With HSE06 on r²SCAN+rVV10 geometries, we obtain for Zr-doped Pbcn HfO2 (50 cat.% Zr) (zero stress, one Hf16Zr16O64 special quasirandom structure (SQS)) (remark: not checked against measurements) a highest filled level relative to the polar Pca21 phase's (aligned at the anions) of -0.43 eV and a lowest empty level relative to the polar Pca21 phase's (aligned at the anions) of 0.15 eV.
Calculations on the v_{O}–H_{i} pair in sinoite (disilicon dinitride oxide) (charge -1, atom: O with 2 Si at 1.62 to 1.64 Å, 3.4 Å from the defect) with r²SCAN ΔSCF (remark: such values missed their lab check) yield a core-level O 1s binding-energy shift (relative to the perfect crystal) of -0.73 eV, an initial-state part of the O 1s shift (relative to the perfect crystal) of -0.69 eV and a final-state (screening) part of the O 1s shift (relative to the perfect crystal) of -0.04 eV.
Calculations on Mg_{i} in zincblende cadmium sulphide (each chemical potential set to the energy per atom of the pure element) with rev-vdW-DF2 with HSE06 band edges (remark: a lower state may be missing; not checked against measurements) yield a formation energy with Fermi level in mid gap of -1.34 eV and a most stable charge with Fermi level in mid gap of 2 e.
Calculations on the reaction Al-O + CH3OH → Al-OCH3 + H-O of one molecule with one Al-O bond in Al2O3 (amorphous) (lowest of all such bonds tested) with PBE0-D3(BJ) on r²SCAN+rVV10 geometries (remark: the same calculation in r2SCAN+rVV10 missed its lab check on reaction energies; a learned potential made the glass; the search is unsure in glasses with a metal; the attacked bond doesn't fully break) yield a reaction energy (from the free gas and the empty glass, negative if favourable) of -0.22 eV.
Calculations on an O atom (bonded to 1 In, 1 Ga and 1 Zn at 1.85 to 2.17 Å) in In-Ga-Zn oxide (amorphous, 2:1:2 metal atomic ratio) (defect-free quenched configuration #3) with HSE06 on r²SCAN geometries (remark: such values missed their lab check; a learned potential made the glass) yield a quadrupole coupling C_Q of ¹⁷O of 4.86 MHz.
Calculations on the gas-phase fragmentation of TeF4⁺ to F⁺ and neutral TeF3 with ωB97M-V//ωB97X-D3(BJ) (remark: not checked against measurements) yield a dissociation energy at 0 K of 9.56 eV.
Calculations on a surface Ti atom (bonded to 5 O, and to Br of the adsorbate; 0.5 Å below the adsorbate-free surface's top heavy atom) beside reacted HBr (split into Br (on Ti) and H (on O)) on clean (101)-oriented anatase-type TiO2 surface (θ = 0.86 nm⁻²) with r²SCAN ΔSCF on r²SCAN+rVV10 geometries (remark: its lab check passed, but had no case like this; its calibration, in a metal, may not carry over; other products may be lower; less sure for a transition metal in a compound) yield a core-level Ti 2p3/2 binding energy (from the vacuum level of the adsorbate-free surface, calibrated to one measured line) of 463.29 eV.
With LAK on r²SCAN geometries, we obtain for a Zn atom (bonded to 4 O; 3.58 Å from the defect) at interstitial H (charge -1; as H on metal; nearest metals Zn at 1.6 Å, In at 2.1 Å, Ga at 2.3 Å, Ga at 2.9 Å and Ga at 3.0 Å) in a-InGaZnO4 model prepared by cooling at 270 K/ps (remark: such values missed their lab check; a learned potential made the glass; usually not the lowest form at this charge) a quadrupole coupling C_Q of ⁶⁷Zn of 19.5 MHz.
With RPBE//rev-vdW-DF2, we obtain for Mo(PhMe) adsorbed on Mo(110) (remark: the same calculation in rev-vdW-DF2 missed its lab check) a formation energy (against Mo(s), CH4(g) and H2(g)) of 8.09 eV.
Calculations on an O vacancy capturing one H in amorphous In-Zn-O (In:Zn = 2:1) (mean of the values at the individual sites) with DD-PBE0 + transition-state theory with r²SCAN prefactors (remark: a learned potential made the glass; not checked against measurements; in r2SCAN it would probably ionise first at some sites) yield a log10 of the lowest-barrier hop's rate per second (charge +1, from H on metal to a hydroxyl, at 100 °C) of -2.1, a log10 of the lowest-barrier hop's rate per second (charge +1, from H on metal to a hydroxyl, at 250 °C) of 2.2 and a log10 of the lowest-barrier hop's rate per second (charge +1, from H on metal to a hydroxyl, at 400 °C) of 4.7.
With optB88-vdW//rev-vdW-DF2, we obtain for the reaction Ru(CH2CHCHCH2)(PhEt)(g) + 12 HCOOH(g) → Ru(s) + 24 CO(g) + 20 H2(g) (PhEt: ethylbenzene) (remark: this method missed its lab check, putting depositions too far uphill) an electronic reaction energy of 27.26 eV, a reaction free energy with each gas at 1 bar (200 °C) of 1.54 eV, a reaction free energy with each gas at 1 bar (300 °C) of -2.74 eV and a reaction free energy with each gas at 1 bar (400 °C) of -7.04 eV.
Calculations on the reaction [C4H9S]* + AlMe3 → Me* + [C4H9S]AlMe2 (AlMe3 = trimethylaluminium) at a full inhibitor layer of butanethiol (bound by BuSH → C4H9S* + ½ H2; 6.1 per nm²) on bare (111) face of copper (1.48 nm² supercell, gas pressure 10 Pa) with transition-state theory on r²SCAN+rVV10 (remark: not checked against measurements; a higher saddle may lie on the way; from a constrained structure, not a true saddle; with estimated vibrations) yield a Arrhenius activation energy of the reaction from the adsorbed state (250 °C) of 2.61 eV, a log10 of the prefactor of the reaction from the adsorbed state in s⁻¹ (250 °C) of 11.4, a log10 of the rate constant of the reaction from the adsorbed state in s⁻¹ (250 °C) of -13.8 and a log10 of the reaction probability per collision (250 °C) of -27.8.
Calculations on the gas-phase reaction CH2C(NH2)NH2 → CH2CNH2 + NH2 with CCSD(T)//PBE0-D3(BJ) (remark: not checked against measurements) yield a reaction enthalpy at 298 K of 421.1 kJ/mol.
Calculations on the coincidence interface of Ru(0001) with Ta-terminated WC-type TaN(0001) (matched at 16:13 surface cells, rotated by 13.9°, TaN strained by 2.2% and 2.2%) with r2SCAN (remark: this method missed its lab check; an idealized interface) yield a work of adhesion of 5.61 J/m².
Calculations on a freestanding Hf0.5Zr0.5O2 membrane with (100) faces and 5 cation layers, derived from the polar oIII polymorph (Pca2_1) (adsorbate-free, polar along c, Hf and Zr ordered in alternate layers) with r²SCAN+rVV10 (remark: the same calculation in HSE06 missed its lab check; the k-mesh can miss a band edge) yield an ionisation energy (from the bulk band edge, polarization's positive face) of 7.81 eV and an ionisation energy (from the bulk band edge, polarization's negative face) of 7.94 eV.
Calculations on the gas-phase reaction PbH4 → PbH2 + H2 with transition-state theory on ωB97M-V//PBE0-D3(BJ) (remark: not checked against measurements) yield a log10 of the high-pressure rate constant in s⁻¹ (200 °C) of -5.2, a log10 of the high-pressure rate constant in s⁻¹ (300 °C) of -1.7 and a log10 of the high-pressure rate constant in s⁻¹ (400 °C) of 0.7.
Calculations on an In atom (bonded to 4 O and 2 H; to 6 O without the defect; 2.07 Å from the defect) at an O vacancy holding two H (charge 0; as two H on metals; the missing O was bonded to 2 In and 2 Zn; nearest metals Zn at 2.0 Å, In at 2.1 Å, In at 2.2 Å, Zn at 2.5 Å and Zn at 3.4 Å) in amorphous In-Ga-Zn oxide (In:Ga:Zn = 2:1:1) with HSE06 on r²SCAN geometries (remark: such values missed their lab check, which had only other elements; a learned potential made the glass; the sign means little, as η is near 1) yield a quadrupole coupling C_Q of ¹¹⁵In of 312 MHz.
Calculations on an O atom (bonded to 3 In and 1 Zn at 2.04 to 2.28 Å) in In-Ga-Zn oxide (amorphous, 3:1:1 metal atomic ratio) (defect-free quenched configuration #4) with r²SCAN with semicore states (remark: such values missed their lab check; a learned potential made the glass) yield a quadrupole coupling C_Q of ¹⁷O of 2.59 MHz.
Calculations on the gas-phase dissociative ionization e⁻ + RhCp(thf) → Rh(thf) + Cp⁺ + 2 e⁻ (thf: tetrahydrofuran) with PBE0-D3(BJ)//ωB97X-D3(BJ) (remark: not checked against measurements; a ground state's spin is unsure) yield a thermochemical threshold energy at 0 K of 11.72 eV.
With r2SCAN, we obtain for an O atom (bonded to 1 In and 3 Zn; 3.61 Å from the defect) at an O vacancy (charge 0; the missing O was bonded to 1 In, 1 Ga and 1 Zn; nearest metals Ga at 1.6 Å, Zn at 1.7 Å, In at 2.3 Å, In at 3.0 Å and Zn at 3.1 Å) in In-Ga-Zn oxide (amorphous, 4:2:3 metal atomic ratio) (remark: such values missed their lab check; a learned potential made the glass) a quadrupole coupling C_Q of ¹⁷O of 2.49 MHz and a field-gradient asymmetry η of 0.78.
With PBE0-D3(BJ)//ωB97X-D3(BJ), we obtain for electron-attachment-induced CO loss from gas-phase FeBr(CO)4 giving FeBr(CO)3⁻ (remark: not checked against measurements; the double hybrid and the other functionals disagree) a thermochemical threshold energy at 0 K of -1.66 eV.
With r²SCAN + spin-orbit coupling + Boltzmann transport with a constant relaxation time, we obtain for Zr5Al3C (P63/mcm) (r2SCAN structure) (remark: the same calculation in r2SCAN missed its lab check on Hall coefficients for a constant mean free path; so anisotropic that a polycrystal's value can lie far from the mean) an ordinary weak-field Hall coefficient at 295 K (negative if electron-like) (field along a) of -4.24 ×10⁻¹⁰ m³/C, an ordinary weak-field Hall coefficient at 295 K (negative if electron-like) (field along c) of 11.7 ×10⁻¹⁰ m³/C and an ordinary weak-field Hall coefficient at 295 K (negative if electron-like) (averaged over directions) of 1.06 ×10⁻¹⁰ m³/C.
With r²SCAN-D4//ωB97X-D3(BJ), we obtain for the loss of Cl⁻ from InCl(OH)2 on gas-phase electron attachment to leave neutral In(OH)2 (remark: not checked against measurements) a thermochemical threshold energy at 0 K of 0.10 eV.
Calculations on an In atom (with a share of the trapped electrons; neighbours O at 2.12, 2.13, 2.15 and 2.35 Å; nearest metal Zn at 3.00 Å; 2.68 Å from the defect) at interstitial H (charge -1; as a hydroxyl; nearest metals In at 2.6 Å, In at 2.7 Å, In at 2.7 Å, In at 2.8 Å and In at 2.9 Å) in In-Ga-Zn oxide (amorphous, 10:1:1 metal atomic ratio) with LAK ΔSCF on r²SCAN geometries (remark: not checked against measurements; a learned potential made the glass; it may ionize in a larger cell; metals trap two of the electrons, and in HSE06 such forms are almost never as stable as charge +1; without the cell's charged background, about 0.2 eV higher per unit of positive charge) yield a core-level In 3d binding-energy shift (relative to its element's mean in the defect-free film) of -0.11 eV.
Calculations on wurtzite AlN with Mg on 8.33% of the cation sites and Ti on 8.33% of the cation sites ((0001) film at -2% biaxial strain, one quasi-random Al40Mg4Ti4N48 cell) with r²SCAN+rVV10 (remark: not checked against measurements) yield a longitudinal sound speed along c at open circuit of 10.73 km/s.
Calculations on a regular Si-Si bond with added H near the interface of SiO2 on Si(001) (model 3) (1.6 Å into the Si from interface 1) with r2SCAN (remark: one site in one model; the defect moves or rebonds away from this site; not checked against measurements) yield a binding energy (positive if bound) relative to interstitial H 8.3 Å into the Si (Fermi level at the VBM of Si) of 0.68 eV.
Calculations on an In atom (bonded to 6 O at 2.07 to 2.60 Å) in In-Zn-O in the amorphous phase (In:Zn at. ratio 1:2) (defect-free quenched configuration #1) with HSE06 on r²SCAN geometries (remark: such values missed their lab check, which had only other elements; a learned potential made the glass) yield a quadrupole coupling C_Q of ¹¹⁵In of 364 MHz.
Calculations on wurtzite AlN containing 8.33 at.% gadolinium relative to total cations ((0001) film, ε_xx = ε_yy = +2%, single SQS cell (Al44Gd4N48), single ferroelectric domain) with LDA (remark: not checked against measurements) yield an elastic constant C11 of 319 GPa, an elastic constant C12 of 120 GPa, an elastic constant C13 of 115 GPa, an elastic constant C33 of 273 GPa and an elastic constant C44 of 111 GPa.
With r2SCAN, we obtain for tetragonal (P42/nmc) ZrO2 with La on 6.25% of the cation sites and Ta on 6.25% of the cation sites (stress-free, one quasi-random Zr28La2Ta2O64 cell) (remark: not checked against measurements) a shortest edge of the pseudocubic cell of 5.126 Å, a middle edge of the pseudocubic cell of 5.131 Å and a longest edge of the pseudocubic cell of 5.275 Å.
With ωB97M-V/C-PCM//B3LYP-D4 with no outer waters, we obtain for the aqueous equilibrium [MoOF4(H2O)]⁻ + HF ⇌ [MoF5(OH)]⁻ + H2O (remark: not checked against measurements, and ωB97M-V/SMD's mean absolute error on binding constants is 8.1 log units) a log10 of the equilibrium constant at 25 °C of -9.7.
With HISS + transition-state theory with r²SCAN prefactors, we obtain for oxygen vacancy in amorphous In–Ga–Zn–O (In:Ga:Zn = 1:3:6) (number of atoms: 154, sample index: 2) (remark: a learned potential made the glass; not checked against measurements; corrected for the glass's own relaxation) a log10 of the defect's diffusivity in cm²/s (at 100 °C, Fermi level at the conduction band minimum, with trapping at charge 0) of -29.9, a log10 of the defect's diffusivity in cm²/s (at 200 °C, Fermi level at the conduction band minimum, with trapping at charge 0) of -23.5, a log10 of the defect's diffusivity in cm²/s (at 300 °C, Fermi level at the conduction band minimum, with trapping at charge 0) of -19.3 and a log10 of the defect's diffusivity in cm²/s (at 400 °C, Fermi level at the conduction band minimum, with trapping at charge 0) of -16.5.
With r²SCAN+rVV10, we obtain for SnCl4 on NH-terminated TiN(111), with 1 ML NH in the next-layer N sites (molecular adsorption, coverage 1.08 nm⁻²) (remark: an idealized termination; at best metastable, as a reacted form is lower in r2SCAN+rVV10) a shortest hydrogen bond (N-H···Cl, from the surface's H to the acceptor) of 2.09 Å and a largest change in Sn-Cl bond length on adsorption of 0.386 Å.